Computed values

Within PBEsol0, rhombohedral FeBiO3 (-3% biaxial strain in the (0001) plane) is found to have a theoretical band gap of 4.24 eV.